[r²SCAN] ZrNbO4 in P21/c: formation energy = -3.17 eV per atom
[r²SCAN] Rh₄TaY₂Ge₃ in #115: formation energy = -0.87 eV per atom
[r²SCAN+rVV10] GeI2 in R-3m: formation energy = -0.31 eV per atom [lab value: GeI2 (P-3m1): formation enthalpy -92 kJ/mol (298 K)]
[r²SCAN] NiFe in #62: formation energy = -0.05 eV per atom
[r²SCAN] Cr₅Mo₁₁ in #6: formation energy = 0.12 eV per atom
[r²SCAN] CuGa₂O₁₀Se₃ in #53: formation energy = -1.19 eV per atom
[r²SCAN+U] Ce₂BrCl₅ in #6: formation energy = -2.64 eV per atom
[r²SCAN] Ce2CdZnAs2O2 in P-4m2: formation energy = -1.97 eV per atom
[r²SCAN] La2MnIr3Si4 in P-4m2: formation energy = -0.96 eV per atom
[r²SCAN] SnInTi₆ in #38: formation energy = -0.26 eV per atom
[r²SCAN+U] PuNiTlF₆ in #163: formation energy = -2.94 eV per atom
[r²SCAN] Nb₂TiSi₂ in #127: formation energy = -0.82 eV per atom
[r²SCAN+rVV10] Sr3Pd4Bi2Sb2 in P-3m1: formation energy = -0.76 eV per atom
[r²SCAN] Rh2Pt8Zn in C2/m: formation energy = -0.14 eV per atom
[r²SCAN+U] CaTiSnP₃O₁₂ in #161: formation energy = -2.73 eV per atom
[r²SCAN] cubic Laves phase Be₂Cu: formation energy = -0.15 eV per atom
[r²SCAN] VLa₃CaO₈ in #63: formation energy = -3.44 eV per atom
[r²SCAN] Mg6NiRh5 in Immm: formation energy = -0.42 eV per atom
[r²SCAN+U] InNiSr₃O₆ in #14: formation energy = -2.41 eV per atom
[r²SCAN] PtPdF₅ in #15: formation energy = -1.35 eV per atom
[r²SCAN+U+rVV10] Fe₂AgKBr₈ in #147: formation energy = -0.84 eV per atom
[r²SCAN] CaSbAsO6 in P-31c: formation energy = -1.99 eV per atom
[r²SCAN] LaRh4In in F-43m: formation energy = -0.45 eV per atom
[r²SCAN] Ga₄Au₃Ba₂Si in #115: formation energy = -0.55 eV per atom